Calculated properties

formula; symmetry; case; observed; theory; remark; result
orthorhombic Ge2Si11C; Imm2, orthorhombic; under biaxial strain of +1.6% in the (100) plane; -; r2SCAN meta-GGA; -; "longest distance from C to its first shell of neighbours 2.153 Å; strain normal to the (100) plane -0.768 %"
rhombohedral CaAgTeCl; R-3m, rhombohedral; -; -; r2SCAN meta-GGA; -; mean electron effective mass 0.29 electron masses
rhombohedral AgNi2IO6; R3, rhombohedral; -; -; HSE06 hybrid DFT; not the ground state; net magnetic moment 0.40 μB per atom
anorpiment (As2S3); -; -; As2S3 (monoclinic, P21/c): band gap 2.5 eV; HSE06+D3(BJ); -; calculated band gap 2.67 eV
rhombohedral Na2CdMnCl6; R3, rhombohedral; -; -; DD-r2SCANH; -; largest spin moment on one atom 4.606 μB
trigonal TiRuAl3; P3m1, trigonal; -; -; SevenNet-l3i5 (machine-learned potential); -; lowest optical phonon at the zone centre (negative if imaginary) 129.0 cm⁻¹
orthorhombic RhFeBi2O8; Cmmm, orthorhombic; -; -; DFT-LDA; -; "density of states within about 0.4 eV of the Fermi level 0.531 states/eV per atom; spin polarisation near the Fermi level -6.75 %; largest spin moment on one atom 3.419 μB"
monoclinic Ag2Zn2F7; C2/m, monoclinic; -; -; HSE06 hybrid DFT; doubtful: it includes the strain energy of another functional's geometry; formation energy -1.76 eV per atom
rhombohedral CaLi4P2; R-3m, rhombohedral; -; -; MS2; -; calculated band gap 1.43 eV
monoclinic AlVSe4; P2/m, monoclinic; -; -; rev-vdW-DF2; -; mean distance from the V site to its 6 nearest neighbours 2.492 Å
Ta2TiWCo8; P-4m2; at 2 GPa; -; r2SCAN meta-GGA; -; volume 12.5 Å³ per atom
tetragonal CePtSi; I41md, tetragonal; under 3 GPa pressure; -; OFR2; -; volume 19.9 Å³ per atom